When strontium replacing aluminum (Sr_Al) in corundum (aluminium oxide) (charge -1, Sr relaxed off the site, no free-carrier scattering, averaged over directions) is calculated with r2SCAN + T-matrix and Boltzmann transport (remark: this method missed its lab check on dopants that give free carriers; the defect's scattering is probably a little low), the defect concentration for a 10% reduction in lattice thermal conductivity at room temperature is 1.9e+19 cm^-3 and the defect concentration for a 50% reduction in lattice thermal conductivity at room temperature is 3.4e+20 cm^-3.
We ran rev-vdW-DF2 on the reaction Mo(EtCp)* → Mo(cyclo[C(CH2CH2)CHCHCHCH])* + H* on Mo(110) and found that its C-H bond length in the transition state (breaking bond) is 1.54 angstrom, its TS imaginary mode frequency with a frozen slab (absolute value) is 1032 1/cm, its net atomic Bader charges summed over the adsorbate in the transition state is -1.51 e and its zero-point energy correction to the forward activation energy is -0.17 eV.
When an O atom (neighbours Zn at 1.89 Å (which has 4 O), Zn at 1.94 Å (4 O), Zn at 2.12 Å (5 O), In at 2.14 Å (5 O)) in amorphous InGaZnO4 (cooled at 270 K/ps) (defect-free, quenched sample 4, 1 eV broadening, energy scale calibrated to ZnO's measured peak) is calculated with r2SCAN with half a core hole (remark: not checked against measurements; a learned potential made the glass), the O K-edge absorption cross section at the 1st of 2 peaks is 0.79 Mb and the oxygen K-edge photoabsorption cross section at peak 2 of 2 is 1.11 Mb.
We ran DFT (r2SCAN) on a 180° ferroelectric domain wall lying in the (112̄0) plane of wurtzite CuI (the armchair inversion boundary, at -3% biaxial strain across the polar axis) (remark: not checked against measurements) and found that its polarization jump across the domain wall is 57.2 μC/cm².
When layered hexagonal (held flat) GaN with Sc on 25% of the cation sites (stress-free, one quasi-random Ga36Sc12N48 cell) is calculated with DFT (r2SCAN), the a-axis lattice constant is 3.417 angstrom and the c-axis length is 4.599 angstrom.
When the perovskite phase of SrHfO₃ ((001) film at -1% biaxial strain, space group P21/m, pseudocubic axes a ≤ b) is calculated with r2SCAN+rVV10 (remark: this method missed its lab check; r2SCAN+rVV10 missed a lab check of how strain shifts anatase's soft mode), the polar soft-mode frequency ω_SM along a is 138 1/cm, the wavenumber of the soft transverse optical phonon polarised along b is 137 1/cm, the frequency of the c-polarised soft phonon is 200 1/cm, the fraction of the a-axis ionic permittivity due to the soft mode is 0.16, the relative weight of the soft mode in the phonon part of the permittivity (E ∥ b) is 0.21 and the fraction of the c-axis ionic permittivity due to the soft mode is 0.34.
We ran RPBE ΔSCF on r2SCAN+rVV10 geometries on a surface Ru atom (bonded to 9 Ru, and to C of the adsorbate; level with the adsorbate-free surface's top heavy atom; one of 3 alike) beside reacted tricarbonyl(1,3-cyclohexadiene)ruthenium (split into C8H8O2Ru (on Ru) and CO (on Ru)) on clean (0001) surface of ruthenium (coverage 0.99 per nm²) (remark: its lab check passed, but had no case like this; other products may be lower) and found that its BE(Ru 3d5/2) relative to the Fermi edge with single-line experimental calibration is 279.63 eV and its ΔBE(Ru 3d5/2) vs. the substrate peak is -0.37 eV.
We ran a mean-field microkinetic model on rev-vdW-DF2 (worse than guessing on published processes) on thermal ALD of Rh on Rh(211) from [RhCl(PF3)2]2, then NH3 (doses: 10 Pa for 2 s then 100 Pa for 10 s, with 5 s purges) (remark: this model missed its lab check; every site acts as a step edge in the model; self-limited growth) and found that its net areal density of Rh atoms added per cycle at 200 °C is 3.6 atoms/nm² and its net areal density of Rh atoms added per cycle at 300 °C is 5.3 atoms/nm².
We ran HSE06-D3(BJ)//r2SCAN+rVV10 on the reaction O-[C6H15Si]* + Ru(EtCp)2 → O-Ru(EtCp)* + [C6H15Si]EtCp (Ru(EtCp)2 = bis(ethylcyclopentadienyl)ruthenium) at a full inhibitor layer of butyl(dimethylamino)dimethylsilane (bound by SiMe2(nBu)(NMe2) + H* → SiC6H15* + C2H7N; 0.7 per nm²) on methylated amorphous SiO2 (a model of SiOCH), with 2.8 Si-CH3 and 1.4 OH per nm² (1.45 nm² cell) (remark: not checked against measurements; a higher saddle may lie on the way; from a constrained structure, not a true saddle; one patch of a glass that a learned potential made; the slab may have a lower form) and found that its transition-state energy referenced to the reactants at infinite separation is 3.24 eV and its activation barrier from the adsorbed state is 4.02 eV.
We ran rev-vdW-DF2//r2SCAN+rVV10 on the reaction Si2H6(g) → Si2H5* + H* (dissociative adsorption) at neighbouring atoms of two dimers in one row (bare Ge and bare Ge) on clean Si(001)-(2×1) surface (2.36 nm² cell) (remark: not checked against measurements; a state with two lone dangling bonds may have a lower, spin-polarized form) and found that its energy of the product relative to the separated reactants is -1.29 eV.
When H2 adsorbed on a full inhibitor layer of trichloro(propyl)silane (bound by Si(nPr)Cl3 + H* → SiC3H7Cl2* + HCl; 2.6 per nm²) on amorphous Si₃N₄, surface groups: 4.3 NH₂/nm² + 4.3 NH/nm² (1.16 nm² cell) is calculated with transition-state theory on ωB97M-V//r2SCAN+rVV10 (remark: r2SCAN+rVV10 missed its lab check on layers' densities and losses; one patch of a glass that a learned potential made; the slab has a lower form), the decadic logarithm of the molecular desorption rate constant in s⁻¹ at 150 °C is 12.8, the decadic logarithm of the molecular desorption rate constant in s⁻¹ at 250 °C is 12.8, the decadic logarithm of the molecular desorption rate constant in s⁻¹ at 350 °C is 12.8 and the decadic logarithm of the molecular desorption rate constant in s⁻¹ at 450 °C is 12.7.
When the aqueous cleavage of the Si-N bond of Si(NHSiH3)(NH2)2-NH2 (a cluster model of silicon nitride) by OH⁻ (3 further explicit waters, etchant at 1 mol/L, associative path) is calculated with DLPNO-CCSD(T)/CBS//B3LYP-D4 plus ωB97M-V/SMD solvation (remark: this method missed its lab check; ωB97M-V's Si-N barriers are far below those from measured etch rates), the overall free-energy barrier ΔG‡ (25 °C, largest climb from the reactants or any earlier minimum) is 66.7 kJ/mol and the log10 of the per-bond transition state theory rate in s⁻¹ at 25 °C in 1 M etchant is 1.1.
We ran HISS on H_i near the pseudomorphic Si₀.₅Ge₀.₅/Si(001) interface (4.2 Å into the Si0.5Ge0.5 from interface 1, bonded to 2 Si at charge +1, bonded to 1 Si at charge -1) (remark: one site in one model; shallow levels aren't counted) and found that its stable defect charge at E_F − E_V = 0, with E_V that of Si₀.₅Ge₀.₅ is 1 e and its thermodynamically stable charge state at E_F = E_CBM in Si₀.₅Ge₀.₅ is -1 e.
When gaseous RhOF⁺ (doublet, cation of: fluorooxorhodium) is calculated with r2SCAN-D4//ωB97X-D3(BJ), the electronic spin-state splitting E_quartet − E_doublet is 0.27 eV.
We ran PBEsol ΔSCF on HSE06 geometries on a Si atom (bonded to 4 Si at 2.35 to 2.36 Å; 9.2 Å into the Si from the interface) in a stack of SiO2 on Si(001) (model 2) (remark: atoms' shifts narrowly missed their lab check; one small model of the interface; the frozen core made Si's shifts 12% too large in test molecules) and found that its Si 2p chemical shift from the average binding energy in the bulk-like region of the elemental Si is 0.01 eV, its initial-state (IS) term of the Si 2p core-level shift (CLS) with the mean line inside the Si taken as zero is 0.01 eV and its Si 2p final-state shift vs. the mean BE inside the Si layer is 0.00 eV.
We ran r2SCAN+rVV10 on w-Ga₀.₇₅Sc₀.₂₅N:B with B at 8.33% of cation sites (stress-free, one quasi-random Ga32Sc12B4N48 cell, single domain) (remark: not checked against measurements) and found that its 33 component of the piezoelectric stress tensor e is 1.57 C/m², its 31 component of the piezoelectric stress tensor e is -0.43 C/m², its 15 component of the piezoelectric stress tensor e is -0.27 C/m² and its piezoelectric modulus e31,f of a laterally clamped film is -1.10 C/m².